Crystal & Case & Functional & Remark & Band position (harmonic approximation) [cm^-1] \\
\hline
α-cristobalite SiO$_2$(101) with a single-silanol density of 4.9 nm⁻² & band of the Si-O stretch of O bonded to two Si (mixed with the O-Si stretch of SiH3 bonded to O; one mode per cell) at the reacting site before the step O-SiH3* + H2O → O-SiH2(OH)* + H2 (earlier: SiH3(NiPr2) binds at O-H and loses NiPr2 as HNiPr2), 1.6 nm² surface cell & DFT-PBEsol & such values missed their lab check in r2SCAN+rVV10 & 1142 \\
slab of Si(001) with an otherwise unterminated 2×1 surface & band of the bend of SiH bonded to Ge and two Si (the higher in wavenumber of 2 such; one mode per cell) at the reacting site before the step H* + Cl* → HCl(g) (at the two atoms of one dimer (Si-H and Ge-Cl)), 2.4 nm² surface cell & DFT-PBEsol & - & 589 \\